Calculated properties

Q: What does harmonic transition-state theory on rev-vdW-DF2 give for the dissociation of adsorbed MoOF<sub>4</sub> into adsorbed MoOF<sub>3</sub> and F on C<sub>2</sub>H<sub>5</sub>-precovered Mo(110) (3.6 C<sub>2</sub>H<sub>5</sub> per nm²) (cell cross-section 1.12 nm^2) (remark: this method missed its lab check on clean surfaces' barriers; the barrier may be too high, as the path starts above the reactants' lowest state; may be too fast, as any rise to the separated fragments isn't counted)?
A: The log10 of the reactive sticking coefficient at 300 °C, neglecting site blocking by the layer is 0.0.

Task: estimate the harmonic transition-state theory on RPBE//rev-vdW-DF2 result for the reaction SiH3N(CH3)2* → N(CH3)2* + SiH3* on Si-terminated tetragonal MoSi2(112) precovered with 4.0 N(CH3)2 per nm² (cell cross-section 1.24 nm^2) (remark: the surface itself rearranges; DFT didn't follow the whole path; may be too fast, as any rise to the separated fragments isn't counted).
Answer: log10 of the reactive sticking coefficient at 300 °C, neglecting site blocking by the layer -38.0

Q: What does harmonic transition-state theory on RPBE//rev-vdW-DF2 give for the reaction Ru(dmpd)2* → Ru(CH3C(CH2)CHC(CH2)CH2)(dmpd)* + H* on Ru(10-15) precovered with 1.2 dmpd per nm² (1.69 nm² cell, dmpd: 2,4-dimethylpentadienyl) (remark: may be too fast, as any rise to the separated fragments isn't counted)?
A: The log10 of the reactive sticking coefficient at 300 °C, neglecting site blocking by the layer is -16.1.

Task: estimate the harmonic transition-state theory on optB88-vdW//rev-vdW-DF2 result for the dissociation of adsorbed RhCl(CO)<sub>2</sub> into adsorbed Rh(CO)<sub>2</sub> and Cl on CO-precovered Rh(211) (7.5 CO per nm²) (cell cross-section 1.07 nm^2) (remark: the same calculation in rev-vdW-DF2 missed its lab check on clean surfaces' barriers; any barrier to entering the layer is left out; may be too fast, as any rise to the separated fragments isn't counted).
Answer: log10 of the reactive sticking coefficient at 300 °C, neglecting site blocking by the layer 0.0

Q: What does harmonic transition-state theory on optB88-vdW//rev-vdW-DF2 give for the reaction Ir(acac)3* → Ir(CH<sub>3</sub>C(O)CC(CH<sub>3</sub>)O)(acac)2* + H* on Ir(211) precovered with 5.5 CO per nm² (1.82 nm² cell, acac: acetylacetonate) (remark: the same calculation in rev-vdW-DF2 missed its lab check on clean surfaces' barriers; any barrier to entering the layer is left out; may be too fast, as any rise to the separated fragments isn't counted)?
A: The log10 of the reactive sticking coefficient at 300 °C, neglecting site blocking by the layer is 0.0.